Computed values

1. ytterbium substituting for gallium at the 180-degree domain wall on (21-30) in wurtzite GaN, kinked IDB*, kink spacing 2½ cells, migrating by kink motion, charge state 0, one defect per 87 Å² of wall: r2SCAN+rVV10 shortest Yb bond length at the most stable site at the domain wall 2.14 angstrom, q_Bader(Yb) at the most stable domain-wall site 1.95 e, shortest Yb bond length in the preferred domain 2.14 angstrom, AIM charge of Yb (Bader partitioning) in the domain of lowest energy 1.94 e